gaseous CuC10H21N2, the monomer of Cu2(C10H21N2)2 (C10H21N2 has SMILES CCC(C)N=C(C)[N-]C(C)CC), from the crystal with space group C2/c, 2 formula units per primitive cell, an ordered model of a disordered crystal | rev-vdW-DF2 | net dipole moment 0.53 D | smallest harmonic vibrational wavenumber ν̃_min 10 cm⁻¹
gaseous Cu(allyl), name: (allyl)copper | ωB97M-V without VV10//ωB97X-D3(BJ) | magnitude of the dipole moment 2.67 D
gaseous Te(vinyl)2, name: divinyltellurium | ωB97M-V without VV10//ωB97X-D3(BJ) | magnitude of the dipole moment 0.84 D
pair of neutral As and Hg atoms in vacuum, lowest electronic state found, positive if the Hg end is positive | scalar-relativistic r²SCAN | dipole moment μ at an interatomic distance of 2.4 Å -0.02 D | dipole moment μ at an interatomic distance of 2.6 Å 0.11 D | dipole moment μ at an interatomic distance of 2.8 Å 0.16 D
pair of neutral Na and Nb atoms in vacuum, lowest electronic state found, positive if the Nb end is positive | scalar-relativistic r²SCAN | dipole moment μ at an interatomic distance of 1.1 Å -0.61 D | dipole moment μ at an interatomic distance of 1.2 Å -0.35 D | dipole moment μ at an interatomic distance of 1.3 Å -0.18 D | dipole moment μ at an interatomic distance of 1.4 Å -0.07 D | dipole moment μ at an interatomic distance of 1.5 Å -0.01 D | dipole moment μ at an interatomic distance of 1.6 Å 0.01 D
gaseous In2(NMe2)4(Me)2, from the crystal with space group P21/c, 4 formula units per primitive cell, hypothetical packing copied from the Ga analogue, an ordered model of a disordered crystal | rev-vdW-DF2 | net dipole moment 0.45 D | mean bond length ⟨d(In–N)⟩ 2.197 angstrom | mean bond length ⟨d(In–C)⟩ 2.170 angstrom
pair of neutral He and Nb atoms in vacuum, lowest electronic state found, positive if the Nb end is positive | scalar-relativistic r²SCAN | dipole moment μ at an interatomic distance of 2.2 Å -0.69 D
gaseous CF3SO3H, name: trifluoromethanesulfonic acid | ωB97M-V without VV10//ωB97X-D3(BJ) | magnitude of the dipole moment 2.76 D
gaseous Ga2(tBu)4(C2H4N)2 (C2H4N has SMILES [CH-]=NC), from the crystal with space group P21/c, 2 formula units per primitive cell | rev-vdW-DF2 | net dipole moment 0.00 D | mean bond length ⟨d(Ga–C)⟩ 2.031 angstrom | mean bond length ⟨d(Ga–N)⟩ 2.053 angstrom
gaseous Hf(NHSi(NH2)3)Cl3 | ωB97X-D3(BJ) | permanent electric dipole moment (μ) 6.93 D
gaseous Ir(thd)(cod), cod: 1,5-cyclooctadiene, thd: 2,2,6,6-tetramethyl-3,5-heptanedionato | PBE0-D3(BJ) | molecular dipole 1.79 D | E_HOMO -5.59 eV | computed ε_LUMO − ε_HOMO 4.32 eV | ZPE correction to the electronic energy 1225.9 kJ mol⁻¹ | standard-state entropy at 298 K 659 J/(mol K) | harmonic wavenumber of the strongest infrared band 1618 cm⁻¹
gaseous ZrF4(NCMe), NCMe: acetonitrile | PBE0-D3(BJ) | molecular dipole 8.64 D | E_HOMO -10.76 eV | computed ε_LUMO − ε_HOMO 9.76 eV | ZPE correction to the electronic energy 144.3 kJ mol⁻¹ | standard-state entropy at 298 K 438 J/(mol K) | harmonic wavenumber of the strongest infrared band 654 cm⁻¹
gaseous Ag(allyl) | PBE0-D3(BJ) | molecular dipole 2.36 D | E_HOMO -5.59 eV | computed ε_LUMO − ε_HOMO 3.50 eV | ZPE correction to the electronic energy 181.3 kJ mol⁻¹ | standard-state entropy at 298 K 322 J/(mol K) | harmonic wavenumber of the strongest infrared band 894 cm⁻¹
an isolated pair of neutral H and Os atoms, lowest electronic state found, positive if the Os end is positive | scalar-relativistic r²SCAN | dipole moment μ at an interatomic distance of 0.3 Å 0.17 D | dipole moment μ at an interatomic distance of 0.35 Å 0.24 D | dipole moment μ at an interatomic distance of 0.4 Å 0.31 D | dipole moment μ at an interatomic distance of 0.45 Å 0.39 D | dipole moment μ at an interatomic distance of 0.5 Å 0.45 D | dipole moment μ at an interatomic distance of 0.6 Å 0.54 D
pair of neutral Li and Rh atoms in vacuum, lowest electronic state found, positive if the Rh end is positive | scalar-relativistic r²SCAN | dipole moment μ at an interatomic distance of 0.1 Å 1.29 D | dipole moment μ at an interatomic distance of 0.125 Å 1.38 D | dipole moment μ at an interatomic distance of 0.15 Å 1.42 D | dipole moment μ at an interatomic distance of 0.2 Å 1.43 D | dipole moment μ at an interatomic distance of 0.25 Å 1.52 D | dipole moment μ at an interatomic distance of 0.3 Å 1.69 D
gaseous ZnMe2(PH3), name: dimethyl(phosphine)zinc | ωB97M-V without VV10//ωB97X-D3(BJ) | magnitude of the dipole moment 1.95 D